formula	symmetry	system	method	K0 [GPa]
orthorhombic Fe2Ni5Pd5	Pmm2	Pmm2 chemical order, 67% hetero-pairs	PET-OMat-S (machine-learned potential)	144
tetragonal PbHg3Te4	I-42m	-	SevenNet-0 (machine-learned potential)	31
orthorhombic HfIrSi	Pnma	-	GGA-PBEsol	228
trigonal NaCaSbCl6	P312	-	GGA-PBEsol	18
RbRhS2	R3m	on the lattice of CsRhS2	r2SCAN meta-GGA	52
trigonal In4Al2NAs5	P3m1	-	PET-OMat-S+D3(BJ) (machine-learned potential)	64
cubic SrSnS3	Pm-3m	-	r2SCAN meta-GGA	63
Sc3Pd2In4	P-6	-	r2SCAN meta-GGA	93
hexagonal SrLiSb	P63/mmc	-	MACE-MPA-0 (machine-learned potential)	37
tetragonal NiAg6Al	P4/mmm	-	EAM (force field)	108
PbGe4S2Te3	Cm	-	SevenNet-l3i5 (machine-learned potential)	28
orthorhombic FeCo5	Cmmm	-	EAM (force field)	167
tetragonal AlW7	P4/mmm	-	PET-OMat-S (machine-learned potential)	262
dolomite-type MgCdC2O6	R-3	-	r2SCAN meta-GGA	114
tetragonal CsNa2TaSe4	I-42m	using the CsNa2VSe4 cell parameters	r2SCAN meta-GGA	24
tetragonal Pb5MgSe3S3	P4/mmm	-	PET-MAD-S 1.6 (machine-learned potential)	49